DFT results

| Formula | Space group | Case | Functional | Remark | Result |
|---|---|---|---|---|---|
| Nb2VW | P4/mmm, #123 | Va_Nb (q = 0) center, 32-atom simulation cell | BEEF-vdW | not the ground state; doubtful | DOS near E_F (about ±0.4 eV) 1.251 states/eV per atom |
| pyrite-type SiN2 | - | As_Si center, 1 of 8 replaced | DFT-PBEsol | doubtful: the moment doesn't fit the electron count, so bands are partly filled on this k-mesh | calculated largest eigenvalue gap in the neighborhood of the Fermi level 1.855 eV; calculated ε(lowest unoccupied) − ε(highest occupied) 0.000 eV |
| Mn2Ga5 | - | (100) film, about 9 Å thick, with In for the outermost Ga | DFT-HSE06 | - | DOS near E_F (about ±0.2 eV) 0.269 states/eV per atom; spin polarization near the Fermi level -12.41 %; highest spin magnetic moment among all atomic sites 3.807 μB |
| CoNi3Cu2 | P3m1, #156 | (11-20) slab, slab thickness = 3.7 Å | DFT-PBEsol | - | workfunction 4.55 eV |